DFT results

rhombohedral NaNGeO in R3m, rhombohedral by HSE06@PBE -> calculated direct band gap 1.612 eV
B2PSb in R3m by PBEsol -> calculated direct band gap 1.539 eV